Simulation summary

* the aqueous cleavage of the Si-Ge bond of SiH(GeH3)2-GeH3 (a cluster model of SiGe) by F⁻, 3 further explicit waters, etchant at 1 mol/L, an alternative to the lowest path found, associative path: LC-ωPBE-D3(BJ)/SMD//B3LYP-D4 (remark: this method missed its lab check; rough, as a constrained structure stands in for a saddle; ωB97M-V's barriers for Ge and SiGe are far above those from measured etch rates) Gibbs free energy of activation ΔG‡ at 25 °C for the greatest climb from the reactants or any previously reached minimum 117.9 kJ mol⁻¹